{"formula": "BiSb2Se5", "sg": "P63/mmc, no. 194", "xc": "r2SCAN+rVV10", "density [g cm⁻³]": 6.39, "energy above the convex hull of competing phases [meV per atom]": 101, "cohesive energy [eV/atom]": 2.92, "DOS(E_F) [per eV per atom]": 0.41}
{"formula": "Si3BN5", "sg": "R-3, no. 148", "xc": "r²SCAN", "density [g cm⁻³]": 3.05, "energy above the convex hull of competing phases [meV per atom]": 53, "cohesive energy [eV/atom]": 6.15}
{"formula": "alpha-PbO2-type MnF2", "xc": "r2SCAN+U", "density [g cm⁻³]": 3.99, "energy above the convex hull of competing phases [meV per atom]": -210, "measured": "density 3.99 g/cm³ (orthorhombic high-pressure phase (II), X-ray density, X-ray diffraction)"}
{"formula": "MoMn2As2", "sg": "Cm", "xc": "r2SCAN+rVV10", "density [g cm⁻³]": 7.28, "cohesive energy [eV/atom]": 4.15, "DOS(E_F) [per eV per atom]": 0.36}
{"formula": "NbFeNiAs", "sg": "Pmm2, no. 25", "xc": "r2SCAN+rVV10", "density [g cm⁻³]": 8.24, "energy above the convex hull of competing phases [meV per atom]": 108, "cohesive energy [eV/atom]": 5.28, "DOS(E_F) [per eV per atom]": 0.49}
{"formula": "Sn2Sb2O5", "sg": "C2221, no. 20", "xc": "r2SCAN+rVV10", "density [g cm⁻³]": 6.52, "energy above the convex hull of competing phases [meV per atom]": 45, "cohesive energy [eV/atom]": 4.50, "DOS(E_F) [per eV per atom]": 0.02}
{"formula": "NaBi2InSe4", "sg": "R-3m, no. 166", "xc": "r2SCAN+rVV10", "density [g cm⁻³]": 6.61, "cohesive energy [eV/atom]": 3.10}
{"formula": "Zr3Se5", "sg": "Cc, no. 9", "xc": "r2SCAN+rVV10", "density [g cm⁻³]": 5.76, "energy above the convex hull of competing phases [meV per atom]": 0, "cohesive energy [eV/atom]": 5.52, "DOS(E_F) [per eV per atom]": 0.46}